DFT (r2SCAN) predicts that tetragonal InRh<sub>6</sub>Ir (P4/mmm) (+1.5% [001] uniaxial strain) has a unit-cell parameter a of 3.840 Å, a lattice parameter c of 7.921 Å, a density of 13.14 g/cm3, a nearest-neighbor distance averaged over all atoms of 2.689 Å, a shortest Ir–neighbor distance in the first coordination shell of 2.681 Å and a maximum first-shell bond length around iridium of 2.715 Å.

DFT (PBEsol) gives cubic Co<sub>3</sub>Si (Pm-3m) a bulk modulus B<sub>0</sub> of 264 GPa.

DFT (r2SCAN) gives Pb3Nb2SnO9 (P-3m1) a DOS within ~0.4 eV of E<sub>F</sub> of 0.352 states/eV per atom.

PBEsol+DMFT gives monoclinic Pt<sub>2</sub>NbSe<sub>3</sub>Te<sub>3</sub> (Cm) a calculated bandgap of 0.00 eV.

rVV10 predicts that monoclinic Sn<sub>2</sub>VS<sub>6</sub> (C2/m) (remark: without LO-TO splitting) has a top zone-centre optical mode of 306 cm⁻¹.

rev-vdW-DF2 predicts that tetragonal AlRh<sub>2</sub>Ta (P4/mmm) (-1% [110] uniaxial strain) has a calculated bandgap of 0.00 eV.

DFT (LDA) gives rhombohedral SnPb<sub>3</sub>SeTe<sub>3</sub> (R3m) an average volume per atom of 30.4 Å³ per atom.

rev-vdW-DF2 gives rhombohedral IrTe<sub>6</sub>Br<sub>3</sub> (R-3c) (+1.5% [0001] uniaxial strain) an average volume per atom of 31.3 Å³ per atom.

DFT (r2SCAN) predicts that rhombohedral ZrTi<sub>5</sub>VN<sub>7</sub> (R3m) has a DOS within ~0.4 eV of E<sub>F</sub> of 0.444 states/eV per atom.

DFT (r2SCAN) gives tetragonal rutile vanadium dioxide a unit-cell parameter a of 4.540 Å, a lattice parameter c of 2.831 Å, a density of 4.722 g/cm3, a nearest-neighbor distance averaged over all atoms of 1.910 Å, a shortest O–neighbor distance in the first coordination shell of 1.910 Å and a maximum first-shell bond length around oxygen of 1.928 Å. Experimentally, it has a = 4.54 Å (rutile, X-ray diffraction) and a density of 4.67 g/cm³ (rutile).

PET-OMat-S (machine-learned potential) gives monoclinic Ir<sub>2</sub>Zr<sub>3</sub>Si<sub>4</sub> (C2/m) a modulus of rigidity (Hill average) of 78.61 GPa, an E<sub>Hill</sub> of 203.6 GPa, an isotropic Poisson ratio (VRH) of 0.295, an aggregate compressional wave velocity V<sub>P</sub> of 5.624 km s⁻¹, a v<sub>t</sub> (polycrystal) of 3.032 km s⁻¹ and a Debye temperature derived from elastic moduli of 394.8 K.

hybrid DFT (HSE06) gives Al2W2O7 (C2/m) (at 5 GPa) (remark: doubtful: it relaxed to a cell whose proportions differ from the given one's by over 8%) an average volume per atom of 10.4 Å³ per atom.